DFT results

We ran PBEsol on Ca$_3$Cu$_4$Ga$_4$ (#217) and found that its density of states within about 0.4 eV of the Fermi level is 0.451 states/eV per atom, its shear modulus (Hill average) is 30.28 GPa, its Young's modulus (Hill average) is 79.84 GPa, its elastic constant C11 is 107.4 GPa, its elastic constant C12 is 56.11 GPa and its elastic constant C44 is 33.85 GPa.

When TaNbMoP$_3$ (#156) is calculated with r2SCAN, the density of states within about 0.4 eV of the Fermi level is 0.345 states/eV per atom.

We ran r2SCAN on TaTiNbMo$_5$ (#42) and found that its density of states within about 0.4 eV of the Fermi level is 0.732 states/eV per atom and its energy of mixing from TaNb2Mo5 and TaTi2Mo5 in the I4/mmm structure is -10.51 meV/atom.

When Hf substituting for Sc (14-fold site) in Sc$_4$PtPd$_2$Zn (#166) (1 out of 16) is calculated with r2SCAN, the density of states within about 0.4 eV of the Fermi level is 0.671 states/eV per atom.

We ran PBEsol on Lu6PS4 (Cmcm) and found that its density of states within about 0.4 eV of the Fermi level is 0.508 states/eV per atom.

When a neutral Rh vacancy (site 3 of 3) in Mo3Rh5 (Amm2) (32-atom cell) is calculated with r2SCAN, the density of states within about 0.4 eV of the Fermi level is 0.809 states/eV per atom.

When a neutral Ge vacancy (next to 4 Si) in Ge$_3$Si$_2$C (#119) (54-atom simulation cell) is calculated with optB86b-vdW, the density of states within about 0.4 eV of the Fermi level is 0.124 states/eV per atom.

When Zr$_4$V$_8$W$_4$C$_5$N$_3$ (#42) is calculated with PBEsol, the density of states within about 0.4 eV of the Fermi level is 0.497 states/eV per atom and the energy of mixing from ZrV2WN2 and ZrV2WC2 in the Pmma structure is 24.45 meV/atom.